First-principles data

formula  space group  system  theory  longest Si–X distance (X = first-shell neighbor) [Å]  (001) out-of-plane strain [%]
SnSi3  Fmm2  +0.5% biaxial strain in the (001) plane  r²SCAN  2.630  -0.373